First-principles data

crystal & symmetry & system & expt. & theory & result \\
\hline
tetragonal Li6O2ClBr & P4/mmm & neutral Cl_Br defect, cell size N_atoms = 40 & - & HSE06@PBE & theoretical largest spacing between adjacent energy levels near the Fermi level 6.176 eV; theoretical HOMO-LUMO gap 6.176 eV \\
zinc-blende AlP & F-43m & Zn substituting for Al, 1 in 27 & undoped AlP (F-43m): band gap = 2.45 eV (300 K) & HSE06 & theoretical largest spacing between adjacent energy levels near the Fermi level 1.990 eV; theoretical HOMO-LUMO gap 0.000 eV; largest atomic spin magnetic moment 0.059 μB \\